DFT results

crystal, symmetry, theory, result, lab value
monoclinic KTi6Nb3Pb3Sn2, "C2/m, no. 12", r²SCAN+rVV10, density 7.49 g/cm³; energy above competing phases 45 meV/atom; cohesive energy 4.72 eV/atom; states at Fermi level 0.88 per eV per atom, -
tetragonal Li2Pd2Al intermetallic, "I4/mmm, no. 139", DFT (PBEsol), density 5.97 g/cm³; energy above competing phases 22 meV/atom; states at Fermi level 0.28 per eV per atom, -
Sn2Ge3Si14, C2221, r²SCAN+rVV10, density 3.38 g/cm³; energy above competing phases 50 meV/atom; cohesive energy 4.50 eV/atom, -
rhombohedral Bi31RuO48 (bismuth ruthenium oxide), "R3, no. 146", r2SCAN meta-GGA, density 8.60 g/cm³; energy above competing phases 52 meV/atom; cohesive energy 3.89 eV/atom, -
monoclinic Na4Mo3Te5 (sodium molybdenum telluride), "P2_1/c, no. 14", r2SCAN meta-GGA, density 5.21 g/cm³; energy above competing phases 138 meV/atom; cohesive energy 3.30 eV/atom, -
monoclinic K2ZnZrSeS3, "Cm, no. 8", r2SCAN meta-GGA, density 3.51 g/cm³; energy above competing phases 33 meV/atom; cohesive energy 4.01 eV/atom, -
Sr2BiBr, I41/amd, r²SCAN+rVV10, density 5.26 g/cm³; cohesive energy 3.61 eV/atom, -
cubic TiWRe2 intermetallic, "Fm-3m, no. 225", DFT (PBEsol), density 16.84 g/cm³; energy above competing phases -55 meV/atom; states at Fermi level 0.34 per eV per atom, -
Ge(SO4)(SeO3), P-3, r²SCAN+rVV10, density 4.00 g/cm³; energy above competing phases 51 meV/atom; cohesive energy 4.25 eV/atom, -
trigonal Zn2Hf4N3 (zinc hafnium nitride), "P-3m1, no. 164", r2SCAN meta-GGA, density 11.91 g/cm³; cohesive energy 6.03 eV/atom; states at Fermi level 0.209 per eV per atom, -
Zn3BeTe4, Cmcm, r²SCAN+rVV10, density 5.32 g/cm³; energy above competing phases 74 meV/atom; cohesive energy 2.81 eV/atom, -
orthorhombic Ti2SnO5 (titanium tin oxide), "Cmcm, no. 63", r2SCAN meta-GGA, density 3.60 g/cm³; energy above competing phases 184 meV/atom; cohesive energy 6.02 eV/atom, -
tetragonal niobium carbide (NbC), "P4/mmm, no. 123", r2SCAN meta-GGA, density 7.53 g/cm³; energy above competing phases 291 meV/atom; cohesive energy 7.36 eV/atom; states at Fermi level 0.42 per eV per atom, "NbC (NaCl type, Fm-3m): cohesive energy = 8.25 eV per atom; NbC (face-centred cubic, Fm-3m): density = 7.85 g/cm³ (theoretical density)"
tetragonal Tl4MgTe3 (thallium magnesium telluride), "I4/mcm, no. 140", r²SCAN+rVV10, density 8.37 g/cm³; energy above competing phases 64 meV/atom; cohesive energy 2.79 eV/atom; states at Fermi level 0.01 per eV per atom, -
byströmite (magnesium antimonate), -, r²SCAN+rVV10, density 6.03 g/cm³; energy above competing phases -138 meV/atom; cohesive energy 4.75 eV/atom, "density = 5.99 g/cm³ (byströmite, calculated from X-ray cell)"
Hf9Mo4P, P63/mmc, r2SCAN meta-GGA, density 12.17 g/cm³; energy above competing phases -8 meV/atom; cohesive energy 6.31 eV/atom; states at Fermi level 0.57 per eV per atom, -